Ba<sub>2</sub>ScPd<sub>3</sub>As<sub>4</sub> (P-4m2, No. 115) was studied in DFT (r2SCAN), where its wavelength (dip in reflectance) equals 580 nm and its reflectance (dip in reflectance) equals 33 %. Within DFT (r2SCAN), CaAu2Al2 (I4/mmm) is found to have a wavelength (dip in reflectance) of 530 nm and a reflectance (dip in reflectance) of 56 %. ScTa<sub>2</sub>Al<sub>4</sub> (I4/mmm, No. 139) was studied in DFT (r2SCAN), where its wavelength (dip in reflectance) equals 650 nm and its reflectance (dip in reflectance) equals 47 %. SrMg2Ag4Zn (R-3m) was studied in DFT (r2SCAN), where its wavelength (dip in reflectance) equals 530 nm and its reflectance (dip in reflectance) equals 62 %. Zr3GeC2 (P63/mmc) was studied in DFT (r2SCAN), where its wavelength (dip in reflectance) equals 440 nm and its reflectance (dip in reflectance) equals 44 %. Ti<sub>2</sub>CrPt (P4/mmm, No. 123) was studied in DFT (r2SCAN), where its wavelength (dip in reflectance) equals 520 nm and its reflectance (dip in reflectance) equals 52 %. Within r²SCAN+rVV10, CaSb<sub>2</sub>P (P4mm, No. 99) is found to have a wavelength (dip in reflectance) of 620 nm and a reflectance (dip in reflectance) of 35 %. CaScIn<sub>2</sub> (Fm-3m, No. 225) was studied in DFT (r2SCAN), where its wavelength (dip in reflectance) equals 700 nm and its reflectance (dip in reflectance) equals 48 %.